First-principles data

Formula	Space group	Functional	Result
CaMg14Zr	P-6m2	DFT-r2SCAN	Ca 3d contribution to N(E_F) in states per eV per Ca atom 0.79; Zr 4d contribution to N(E_F) in states per eV per Zr atom 2.26
La2NiSi2	C2/m	DFT-r2SCAN	Drude plasma energy ħΩ_p 1.56 eV; v_F,rms 2.28 ×10⁵ m/s; product of electrical resistivity ρ and carrier mean free path λ 50.9 ×10⁻¹⁶ Ω m²; minimum plasma frequency 1.23 eV; ħω_p (max) 1.71 eV; resistivity scaling figure of merit ρλ for the best axis 42.4 ×10⁻¹⁶ Ω m²
monoclinic Ag2HgSiSeS3	Cm	DFT-HSE06	calculated direct band gap 1.52 eV; calculated E_gap with SO coupling 1.33 eV; calculated minimum direct band gap with spin-orbit coupling 1.51 eV
Li2CeSe3	C2/m	DFT-r2SCAN	formation enthalpy -1.64 eV atom⁻¹